Task: estimate the optB88-vdW result for the (11-20) face of cesium zinc arsenide Cs4ZnAs2 (space group #166) (15.4 Å slab).
Answer: electron affinity 1.49 eV

Q: What does PBEsol give for the LuMoO4Cl(001) surface (space group #2) (13.0 Å slab)?
A: The electron affinity is 5.59 eV.

Q: What does PBEsol give for the (010) surface of La2WN4 (space group Fddd) (10.6 Å film)?
A: The electron affinity is 2.89 eV.

Task: estimate the LDA result for the (100) surface of SrZnO2 (space group Pnma) (14.5 Å film) (remark: doubtful: the cells may differ in a second way, such as a distortion that only some of them made, so their differences needn't come from the stated change).
Answer: electron affinity 3.94 eV